compound & case & method & formation energy with the Fermi level at midgap [eV] \\
\hline
hexagonal GeO$_{2}$ & Sb substituting for Ge, defect formation energy minimized over growth conditions & r²SCAN with HSE06 band edges & 0.89 \\